First-principles data

Compound  Space group  Case  Theory  Remark  Result
Zr-Co-Al compound Zr2Co3Al  P63/mmc, hexagonal  -  EAM (force field)  -  elastic stiffness c44 35.35 GPa; Voigt-Reuss-Hill Poisson ratio ν_VRH 0.353; longitudinal acoustic velocity (polycrystalline average) 5.263 km s⁻¹; transverse acoustic velocity vT in polycrystalline form 2.511 km s⁻¹; Debye temperature derived from elastic moduli 340.4 K
pyrite-type PdSe2  -  Ca_Pd center, 1 out of 16  DFT-r2SCAN  -  lattice parameter a 6.283 Å; mean dopant-site bond length (CN = 6) 2.894 Å; relative change in volume per atom 2.231 %
K2Li2SeTe  P4mm  Bi substituting for Te, 1 in 4  DFT-HSE06  -  calculated max. energy gap near EF 1.721 eV; calculated E_LUMO − E_HOMO 0.000 eV; net spin magnetic moment per cell 1 Bohr magnetons; max. atomic spin moment ms 0.358 Bohr magnetons
Sc2SbS  R3m, rhombohedral  (11-20) facet, 5.6 Å thick  DFT-PBEsol  -  work function 3.87 eV
platinum silver telluride (Pt2AgTe3)  P-3m1, trigonal  -  MS-PBEl  doubtful: it includes the strain energy of another functional's geometry  enthalpy of formation -0.30 eV/atom
Hf2TaIr  P4/mmm  (110) surface, 6.9 Å film  SCAN+rVV10  doubtful: it includes the strain energy of another functional's geometry  surface energy 2.37 J/m²
barium magnesium silicide (Ba2Mg3Si4)  P-1, triclinic  -  HSEsol  -  D(E) averaged from about 0.4 eV below to about 0.4 eV above EF 0.211 states/eV per atom
AgGa2AsSe2  I-4m2, tetragonal  Sn_Ga center, 1 out of 10  r2SCAN+D3(BJ)  -  net spin magnetic moment per cell 0.926 Bohr magnetons; max. atomic spin moment ms 0.154 Bohr magnetons